compound, symmetry, case, method, remark, result
a free-standing (011) film of 8 cation layers cut from polar orthorhombic (Pca21) Hf0.5Zr0.5O2, -, "polar axis c, Hf and Zr in alternate planes, with 3 × (O replaced by 2 F) on each face per 37 Å² cell", r2SCAN+rVV10, not checked against measurements; the bare film is only metastable, "ionization potential change ΔI compared with the bare slab (bulk valence band top to vacuum level, both faces averaged) 3.00 eV"
"In_2 on W(110)-(2×1)-O (0.5 ML, threefold hollow sites)", -, "lowest-energy geometry found, no chemical reaction with the support", r2SCAN+rVV10, this method missed its lab check, "−E_form per atom of the adsorbed cluster, relative to isolated adatoms (positive = stable) 0.07 eV; energy required to detach a single atom from the cluster onto the bare surface as an isolated adatom 0.15 eV; per-atom atomization energy of the supported cluster, to free atoms and the bare surface 2.82 eV"
rutile tin(IV) oxide, P4_2/mnm, "defect pair of a zinc substitutional on tin and an antimony substitutional on tin (ZnSn–SbSn), charge 0, spin 1/2, about Cs symmetry, nucleus: Sb with 6 O at 1.94 to 2.03 Å, part of the defect, 4.99 Å from the atom with the most spin", r2SCAN on HSE06 geometries, -, ¹²¹Sb NQCC -63.9 MHz; net spin within the atom's Voronoi cell 0.000 electrons
monoclinic HfO2, P21/c, "Al on Hf's site next to Ta on Hf's site, charge 0, atom: O with 1 Al at 2.02 Å, 1 Ta at 2.05 Å and 1 Hf at 2.13 Å, 2.0 Å from the defect", PBEsol ΔSCF on r2SCAN geometries, such values missed their lab check, O 1s binding energy shift with respect to the corresponding site in the pristine bulk 0.02 eV; ΔEB(O 1s) relative to the perfect-crystal O site average -0.21 eV
cadmium(II) telluride, F-43m, "under uniaxial compression along [110], all other stress components relaxed", r2SCAN meta-GGA, -, Cd-Te bond length (most elongated or least shortened bond) under a compressive strain of 10% 2.809 angstrom
gaseous HfCl3(NHtBu), -, name: (tert-butylamido)trichlorohafnium, G0W0@ωB97X-D3(BJ)//ωB97X-D3(BJ), not checked against measurements, "IE of occupied level 1, numbered from the top with degenerate levels merged 9.6 eV; IE of occupied level 2, numbered from the top with degenerate levels merged 11.7 eV; IE of occupied level 3, numbered from the top with degenerate levels merged 11.9 eV; IE of occupied level 4, numbered from the top with degenerate levels merged 11.9 eV; IE of occupied level 5, numbered from the top with degenerate levels merged 12.4 eV; IE of occupied level 6, numbered from the top with degenerate levels merged 12.6 eV"
(-111) face of bare monoclinic ZrO2, -, "ordered monolayer of the phosphonic acid C6H6F9O3P (R-PO(OH)2 → RPO3H* + H*, R = 1H,1H,2H,2H-perfluorohexyl, H* on a surface anion), 2.25 molecules/nm², 1 per cell", r2SCAN+rVV10 on rev-vdW-DF2 geometries, "this kind of calculation missed its lab check; such changes were mostly too negative; protons moved, so the layer isn't quite the equation's product", "ΔΦ (vacuum level shift, no band bending) 0.25 eV"
reaction Ru(C2H5)Cp(CO)2* + H* → Ru(C2H5)(CO)2* + CpH* on Ru(10-11), -, -, optB88-vdW//rev-vdW-DF2, this method puts whole depositions too far uphill, ΔE_rxn (species adsorbed separately) -0.81 eV
"Zn/Sn co-substituted AlN in the layered hexagonal phase, kept flat, with cation-site fractions of 4.17% and 4.17%, respectively", -, "0 GPa, Al44Zn2Sn2N48 quasirandom supercell, single configuration", r2SCAN+rVV10, not checked against measurements, relative energy (wurtzite phase = 0) 246.9 meV per formula unit
the reaction dmap* + HCOOH* → Hdmap* + HCOO* on Ni(111), -, "Hdmap: 1-dimethylamino-2-propanol, dmap: 1-dimethylamino-2-propoxide", RPBE//rev-vdW-DF2, not checked against measurements, ΔE_rxn (species adsorbed separately) -0.08 eV
H interstitial defect near the HfO2–GaN(0001) interface, -, "4.6 Å inside the amorphous HfO2 from interface 2, where it meets the N face (000-1) of GaN, charge +1 geometry bonded to 1 O, charge -1 geometry bonded to 3 Hf", TASK, "one site in one model; one charge is only metastable; the H stays a proton, with its electrons on the stack's own atoms; not converged with the cell's size; the same calculation in HSE06 missed its lab check", (+1/0) charge transition level above the VBM of GaN 3.65 eV
In2O3 (amorphous), -, "O atom (bonded to 3 In; to 4 In without the defect; 3.34 Å from the defect) at an O vacancy with one H 2.6 Å away (charge -1; as H on metal; the missing O was bonded to 4 In; the metals nearest to the vacant site are In at 1.8 Å, In at 2.1 Å, In at 2.3 Å, In at 3.0 Å and In at 3.9 Å)", HSE06 on r2SCAN geometries, "such values missed their lab check; a learned potential made the glass; it may ionize in a larger cell; metals trap two of the electrons, and in HSE06 such forms are almost never as stable as charge +1", C_Q (e²qQ/h) of ¹⁷O -2.14 MHz
IGZO, R3m, "tungsten substitutional on indium (WIn), ordered approximant, net defect charge +3 e, 1×10²⁶ defects/m³, e-ph scattering omitted", r2SCAN + T-matrix and Boltzmann transport, "this method missed its lab check on dopants that give free carriers; the defect's scattering is probably a little low; the change in the bonds probably reaches beyond the atoms calculated; the real, disordered material conducts heat much less well", c-axis lattice thermal conductivity κL at room temperature 12.2 W m-1 K-1
reaction of F⁻ with the Si(SiH3)3–Br cluster model of halogen-etched Si that breaks the Si–Br bond in water, -, "no additional explicit waters, 1 M etchant, direct pathway without adduct formation", ωB97M-V/C-PCM//B3LYP-D4, "this method missed its lab check; the change with temperature is unreliable; rough, as its top isn't a saddle; with so few waters the barrier may be far off", log10 of the pseudo-first-order Eyring rate constant per bond in s⁻¹ at 80 °C and 1 mol/L etchant 9.2
(0001)-oriented β-Si3N4 with 6.0 NH2 and 6.0 NH surface species per nm², -, "band of the antisymmetric N-H stretch of weakly hydrogen-bonded NH2 bonded to Si (3 modes per cell) at the reacting site before the step N-H* + Si(nPr)(OMe)3 → N-Si(nPr)(OMe)2* + MeOH, in-plane cell area of 1.5 nm²", r2SCAN+rVV10, not checked against measurements, out-of-plane IR intensity per cell 11 km/mol
the reaction Ti(N(CH3)2)3(Cp)* + H* → Ti(N(CH3)2)2(Cp)* + HN(CH3)2* on Si/Ti-terminated C54-TiSi2(131) (axes a < b < c), -, -, harmonic transition-state theory on optB88-vdW//rev-vdW-DF2, "the same calculation in rev-vdW-DF2 missed its lab check on barriers; only an estimate, as no saddle converged", "common logarithm of the rate constant of the back reaction in s⁻¹ per site, at 300 °C and unit coverages -14.5"
"ZrO2 with the monoclinic P21/c structure, Gd acceptors on 12.5% of the cation sublattice, O-site vacancies (3.12%) providing charge compensation", -, "epitaxial constraint: polar phase (001), biaxial strain +2%, orientation of lowest energy for this phase, 1 SQS, Zr28Gd4O62", GGA-PBEsol, not checked against measurements; 4f levels left out, computed band-gap energy (counting any defect levels) 3.5 eV
amorphous In-Ga-Zn oxide (In:Ga:Zn = 1:3:2), -, "O atom (bonded to 2 Ga and 2 Zn; 2.98 Å from the defect) at an O vacancy holding one H (charge -1; as H on metal; the missing O was bonded to 2 Ga and 1 Zn; nearest metals Ga at 1.5 Å, Ga at 1.6 Å, Zn at 2.0 Å, Ga at 3.5 Å and Zn at 3.5 Å)", r2SCAN meta-GGA, "such values missed their lab check; a learned potential made the glass; metals trap two of the electrons, and in HSE06 such forms are almost never as stable as charge +1", C_Q (e²qQ/h) of ¹⁷O -3.12 MHz; quadrupolar asymmetry parameter ηQ 0.68
diamond cubic Si, Fd-3m, "Ag on Si's site next to interstitial H, in its lowest form at each charge", DD-r2SCAN, the spin is unsure, lowest principal value of the force dipole tensor at defect charge q = 0 (positive when it dilates the crystal) 6.5 eV; second-largest principal component of the elastic dipole tensor for charge state 0 (positive if the defect expands the lattice) 6.5 eV; largest principal value of the elastic dipole tensor in charge state 0 (positive for lattice expansion) 12.5 eV
hydroxylated (101) face of α-cristobalite SiO2 with 4.9 OH nm⁻² present as single silanols, -, "band of the bend of OH bonded to Si (mixed with the motion of the slab's own bonds; the 3rd highest in wavenumber of 3 such; one mode per cell) at the reacting site after the step Ge-O-H* + HfCl4 → Ge-O-HfCl3* + HCl (earlier: GeCl4 binds at O-H and loses Cl as HCl, then H2O replaces the grafted group's Cl with OH, releasing HCl (three times)), in-plane cell area of 1.6 nm²", GGA-PBEsol, "such values missed their lab check in r2SCAN+rVV10; the product may have lower forms; less sure, as it couples to atoms that were held", wave number (harmonic) 860 cm-1
one Sr atom on suspended single-layer 1H-TaS2 with one O substituting for S on the upper side, -, at the top of the penetration barrier, rev-vdW-DF2, -, h above the central plane of the sheet -3.44 angstrom; q_Bader(Sr) 1.53 e; Hirshfeld spin moment of Sr 0.00 μB; total magnetisation 0.0 μB; closest Sr–S distance 2.81 angstrom; closest Sr–Ta distance 3.33 angstrom
"hydroxylated (010) face of beta-Ga2O3, bearing 5.8 terminal and 5.8 bridging OH per square nanometer, onto which 5.8 HF per square nanometer have been adsorbed", -, surface area of 1.37 nm² per cell, HSE06//r2SCAN+rVV10, the starting surface has a lower form, vacuum-referenced VBM of the slab's upper half -8.33 eV; local LUMO energy in the slab's upper half (vacuum level as zero) -3.59 eV
S diffusion along the coincidence interface of Ir(111) with bcc Ta(110), -, "6:5 coincidence cell, rotation angle 19.5°, Ta strained by 0.8% and -1.3%", RPBE, "the same calculation in r2SCAN missed its lab check; an idealized interface; metastable, as the host can rebuild around the defect; may depend on the cell's width", "vacancy-mediated migration barrier of substitutional S on Ir sites along [-101], as an S–vacancy pair 1.95 eV; vacancy-mediated migration barrier of substitutional S on Ir sites along [1-21], as an S–vacancy pair 1.95 eV"
"S-substituted AlAs (F-43m, 3.12% S occupancy on the As site, 6.8×10²⁰ cm⁻³)", -, "without spin-orbit coupling, periodic arrangement of neutral dopant atoms, undoped bulk r2SCAN cell dimensions", TASK on r2SCAN geometries, the same calculation in HSE06 missed its lab check, rigid-band electron optical effective mass of the undoped host at equal carrier density 0.388 mₑ; unscreened free-carrier plasma energy from rigid filling of the undoped host's conduction bands to the same electron concentration 1.56 eV
Zr(cyclo[C(CH3)CHCCHCH]) adsorbed on Al-terminated D023-ZrAl3(110), -, -, optB88-vdW//rev-vdW-DF2, the same calculation in rev-vdW-DF2 missed its lab check, "energy of formation from Zr(s), CH4(g) and H2(g) 4.72 eV"
TiN, Fm-3m, In on N's site, r2SCAN meta-GGA, -, "In Bader charge -0.62 e; In site moment, m(In) 0 μB; relaxation volume 19.0 Å^3; nearest In–Ti separation 2.39 angstrom; nearest In–N separation 3.02 angstrom"
titanium interstitial in amorphous La2O3, -, "+4 charge state, average over supercells", RPA on r2SCAN's orbitals, "not checked against measurements; a learned potential made the glass; a saddle is unconfirmed; a lower path may be missing; the glass settles at the lowest site, which raises the barrier; from 1 of 3 cells", "change in the 10 Å migration barrier from the lowest site, relative to r2SCAN 0.72 eV"
adsorbed TaI5 on Al-terminated Al3Ta(110) carrying 17.2 pre-adsorbed H per nm², -, in-plane cell area 1.4 nm², r2SCAN+rVV10//rev-vdW-DF2, the same calculation in rev-vdW-DF2 missed its lab check on clean surfaces; the surface itself rearranges; it may split as it lands; the search may have missed a lower arrangement of the layer; may include a further rebuilding of the surface, E_ads (negative if bound) -2.19 eV
AlSb, F-43m, interstitial Ag, HSE06 hybrid DFT, -, "closest silver–aluminum distance, charge state +1 2.74 angstrom"
pristine Mo(110), -, "band of the antisymmetric Mo-C stretch of C bonded to Co, three Mo and O (mixed with the Co-C stretch of C bonded to Co, three Mo and O; the lower in wavenumber of 2 such; one mode per cell) at the reacting site after the step CoCp(CO)2 → Co(C5H5)(CO)* + CO*, in-plane cell area of 1.1 nm²", rev-vdW-DF2, the product may have lower forms, avg. bond length (stretching bonds) 2.236 angstrom
amorphous Ti36Al54N10, -, melt-quenched, GGA-PBEsol, a learned potential made the glass, ρ 3.60 g/cm³
iridium monosilicide, Pnma, iron substitutional on iridium (FeIr), optB86b-vdW on r2SCAN geometries, not checked against measurements, heat of solution of iron (references: bulk Fe and bulk Ir) 0.71 eV